Formula	Space group	Theory	Remark	Formation energy [eV/atom]
Pb₅Se₄Te	I4/mmm, #139	r2SCAN meta-GGA	-	-0.63
SrBa₅S₃I₆	Cm, #8	r2SCAN+D3(BJ)	-	-2.32
SnZrCa₂S₆	P2₁/c, #14	r2SCAN meta-GGA	doubtful: it includes the strain energy of another functional's geometry	-1.60
Ag₂CoNb₄	Cmmm, #65	HSE06 hybrid DFT	-	0.39